Crystal  Theory  Remark  Theoretical band gap including tail states [eV]
glassy GeSe₂  DD-PBE0 on r2SCAN+rVV10 cells  a learned potential made the glass  2.02
glassy MgSiO₃  HSE06 on r2SCAN+rVV10 cells  a learned potential made the glass  5.57
amorphous In-Zn oxide (In:Zn = 5:1)  DD-RSH-CAM (Thomas-Fermi range)  a learned potential made the glass; this method's gaps are too wide, to judge by measurements; larger cells give narrower gaps  3.27
amorphous La2Si2O7  r2SCAN on r2SCAN+rVV10 cells  a learned potential made the glass  4.78
amorphous Ga2O3  DD-RSH-CAM (Thomas-Fermi range)  a learned potential made the glass; this method's gaps are too wide, to judge by measurements; larger cells give narrower gaps  5.63
amorphous indium zinc oxide with In:Zn = 1:1  DD-RSH-CAM (Thomas-Fermi range)  a learned potential made the glass; this method's gaps are too wide, to judge by measurements; larger cells give narrower gaps  3.46
amorphous InGaZnO4 (cooled at 270 K/ps)  HISS  a learned potential made the glass; larger cells give narrower gaps  3.32
amorphous In-Ga-Zn oxide (In:Ga:Zn = 4:1:1)  DD-PBE0  a learned potential made the glass; larger cells give narrower gaps  2.96
amorphous In-Sc oxide (In:Sc = 5:1)  TASK  a learned potential made the glass; not checked against measurements; this method's gaps are too narrow, to judge by measurements on In-Ga-Zn oxides; larger cells give narrower gaps  2.40
amorphous indium gallium oxide with In:Ga = 3:1  DD-RSH-CAM (Thomas-Fermi range)  a learned potential made the glass; this method's gaps are too wide, to judge by measurements; larger cells give narrower gaps  3.71
amorphous In-Y oxide (In:Y = 5:1)  r²SCAN  a learned potential made the glass; not checked against measurements; this method's gaps are too narrow, to judge by measurements on In-Ga-Zn oxides; larger cells give narrower gaps  1.55
non-crystalline In-Ga-Zn oxide with In, Ga and Zn in a 1:1:4 molar ratio  DD-PBE0  a learned potential made the glass; larger cells give narrower gaps  3.28
amorphous GeSe  HSE06 on r2SCAN+rVV10 cells  a learned potential made the glass  1.33
amorphous gallium zinc oxide with Ga:Zn = 1:1  DD-PBE0  a learned potential made the glass; larger cells give narrower gaps  4.21
organosilicate glass (SiCOH) with one methyl group to each Si  HSE06 on r2SCAN+rVV10 cells  the glass is a bond-switching model  6.88
amorphous In-Ga-Zn oxide (In:Ga:Zn = 3:2:1)  HISS  a learned potential made the glass; larger cells give narrower gaps  3.34